Computed values

crystal; symmetry; system; method; work function [eV]
Ta₃TiC₄ (11-20) surface; R-3m; 6.2 Å thick; r²SCAN; 4.14
Nb₂VMo (110) surface; F-43m; 4.5 Å thick; GGA-PBEsol; 4.49
Lu₂Pt (001) surface; Pnma; 12.7 Å thick; HSE; 2.91
Co₂PtNi₄ (010) surface; Imm2; 3.5 Å thick; GGA-PBEsol; 5.02
HfW2RuO8; Cmm2; (010) surface, 10.3 Å film; r²SCAN; 4.14
Ti₂GeN (11-20) surface; R-3m; 4.5 Å thick; LDA; 3.33
WCo₅Pt₆ (010) surface; Cmmm; 5.7 Å thick; GGA-PBEsol; 5.12
TiTaAl₄ (010) surface; Cmcm; 6.1 Å thick; SCAN+rVV10; 4.32